compound & symmetry & case & method & remark & result \\
\hline
intermetallic Zr$_2$V$_3$Ru & P6$_3$/mmc, no. 194 & - & r²SCAN & - & crystallographic density D$_x$ 7.32 g/cm^3; energy above the lowest-energy combination of other phases 11 meV atom⁻¹; cohesive energy 5.55 eV per atom; DOS at E$_F$ 0.74 per eV per atom \\
YCo(CN)$_6$ & P6$_3$/mmc, no. 194 & $\mathrm{Ca_{i}}$ & r²SCAN & - & binding energy E$_b$ of one inserted Ca atom 1.65 eV; voltage on addition of one Ca atom 0.83 V; lattice volume expansion due to a single calcium interstitial -19.3 Å3; total magnetic moment of the cell with one extra Ca atom relative to the pristine cell 0.00 Bohr magnetons \\
Ag2CdSnSeS3 & Cm & - & r2SCAN+rVV10 & - & enthalpy of formation -0.42 eV per atom \\
MnAu3In20Se32 & Fmm2 & - & r2SCAN+rVV10 & the magnetic order is undecided & site magnetic moment (max.) 4.27 Bohr magnetons; μ_0M_s 0.04 T; unsigned degree of spin polarisation at E$_F$ 7 %; energetic preference for ferromagnetism over the lowest-lying alternative ordering 0.0 meV per magnetic atom \\